Calculations on Ag₂Au₈Bi intermetallic (No. 12) with r²SCAN yield an electrons per atom (filled shells, Bi 6p) of 3.4 and a band centre from the Fermi level (filled shells, Bi 6p) of -3.67 eV.
With r²SCAN, we obtain for FSSr (No. 64) an electron mass (along c) of 0.48 m_e and an electron mass (along b) of 0.48 m_e.
Calculations on TaNb₆Ni₆ intermetallic (No. 166) with r²SCAN yield a mean Bader basin volume (Ta) of 15.2 Å³, a mean Bader basin volume (Nb) of 15.3 Å³ and a mean Bader basin volume (Ni) of 13.2 Å³.
With r²SCAN, we obtain for Mg₃Ir₄Al₇ intermetallic (No. 12) a states at the Fermi level of 0.31 per eV per atom.